First-principles data

* carbon substituted for silicon near the interface of SiO₂ with the (11̄00) face of 4H-SiC, 0.3 Å from interface 2 inside the 4H-SiC, coordinated by 3 C and 1 O: TASK (remark: one site in one model; one charge is only metastable; the same calculation in HSE06 missed its lab check) transition level above valence band of 4H-SiC (0/-2) 3.09 eV, transition level above valence band of 4H-SiC (-1/-2) 3.24 eV